Calculated properties

Compound & Space group & Method & Alloy formation enthalpy from the F-43m parent compounds HfRhAs and HfIrAs [meV/atom] \\
\hline
As2 Hf2 Ir1 Rh1 & P-4m2 & LDA & 0.398 \\